Simulation summary

crystal & method & remark & result \\
\hline
single N atom on free-standing monolayer 1H-MoS₂ with O substituting one S in the top layer & r²SCAN+rVV10 & the atom probably desorbs more easily than it passes & zero-point correction to the barrier to pass through the sheet from where it lands (from above) 0.02 eV \\
Cl/graphene (one Cl atom, pristine free-standing sheet) & r²SCAN+rVV10 & bonds of the sheet break open; the atom probably desorbs more easily than it passes & zero-point correction to the barrier for crossing the sheet from where the species lands 0.04 eV \\
one Se atom on free-standing graphene with a two-atom vacancy & r²SCAN+rVV10 & bonds of the sheet break open; only between two bound sites, not for getting free & zero-point correction to the barrier for crossing the sheet from where the species lands -0.01 eV \\